Computed values

native oxide of Co metal (wurtzite CoO(0001) model, 5.7 bridging OH groups per nm²), reaction Hf(OiPr)4 → Hf(OiPr)3* + OiPr* (Hf(OiPr)4 = tetraisopropoxohafnium), 1.40 nm² cell
functional: r²SCAN+rVV10
remark: the saddle may be that of another motion
Bader charge of the reacting Co atom at the transition state: 1.28 e
Bader charge of the reacting Hf atom at the transition state: 2.67 e

clean cobalt (0001) surface, reaction MoCl5 → MoCl4* + Cl* at a full inhibitor layer of bis(dimethylamino)dimethylsilane (bound by SiMe2(NMe2)2 → SiC6H17N2* + ½ H2; 0.7 per nm²), 1.47 nm² cell
functional: r²SCAN+rVV10
remark: other bonds change too
Bader charge of the reacting Co atom at the transition state: 0.06 e
Bader charge of the reacting Mo atom at the transition state: 1.27 e
Bader charge of the reacting Cl atom at the transition state: -0.59 e

clean ruthenium (0001) surface, reaction CoCp(CO)2 → Co(C5H5)(CO)* + CO* (CoCp(CO)2 = dicarbonyl(cyclopentadienyl)cobalt) at a full inhibitor layer of butanethiol (bound by BuSH → C4H9S* + ½ H2; 5.7 per nm²), 1.57 nm² cell
functional: r²SCAN+rVV10
remark: a spectator ligand has slipped on or left its metal; the inhibitors move aside, over an unknown barrier
Bader charge of the reacting Co atom at the transition state: 0.60 e
Bader charge of the reacting C atom at the transition state: 0.40 e